compound; case; theory; r(Cr–Cl) [angstrom]; Cr–O_oxo distance [angstrom]
aqueous [CrO3Cl]⁻; tetrahedral, singlet; B3LYP-D4/C-PCM with no outer waters; 2.203; 1.596